Calculated properties

TaCo3Si2 [P6/mmm] was studied in r²SCAN (remark: the magnetic order is undecided), where its maximum local moment m_max equals 0.32 Bohr magnetons, its spontaneous magnetization equals 0.00 T, its absolute spin polarisation at the Fermi level equals 0.0 % and its energetic preference for ferromagnetism over the lowest-lying alternative ordering equals -2 meV per magnetic atom.

AgFe3CrSe5 [Cm] was studied in r²SCAN, where its maximum local moment m_max equals 3.23 Bohr magnetons, its spontaneous magnetization equals 0.00 T and its energetic preference for ferromagnetism over the lowest-lying alternative ordering equals -134 meV per magnetic atom.